Calculated properties

tetragonal CrGeRuO6 in P42nm
functional: r2SCAN+U
ΔEf: -1.76 eV per atom

K2MgCdSb2 in P-4m2
functional: r2SCAN+rVV10
ΔEf: -0.63 eV per atom

hexagonal AlLaCa in P63/mmc
functional: r²SCAN
ΔEf: -0.33 eV per atom

W3O8 in Pbam
functional: r2SCAN+U
ΔEf: -2.14 eV per atom
experiment: W3O8 (monoclinic): formation enthalpy -2274 kJ/mol (298 K)

tetragonal AlNi5Sc4 in P4/mmm
functional: r²SCAN
ΔEf: -0.48 eV per atom

CaLa2In3Te6 in C2/m
functional: r2SCAN+rVV10
ΔEf: -1.14 eV per atom

GaGeBr5 in Cc
functional: r2SCAN+rVV10
ΔEf: -0.72 eV per atom

tetragonal ZnMn2V in P4/mmm
functional: r²SCAN
ΔEf: -0.25 eV per atom

orthorhombic BiGaLa4O in Cmcm
functional: r2SCAN+rVV10
ΔEf: -1.44 eV per atom

cubic AuSr3Ba in Pm-3m
functional: r²SCAN
ΔEf: -0.36 eV per atom

triclinic HfFeF6 in P-1
functional: r2SCAN+U
ΔEf: -3.50 eV per atom

orthorhombic Zn4Ba3Si4 in Immm
functional: r²SCAN
ΔEf: -0.41 eV per atom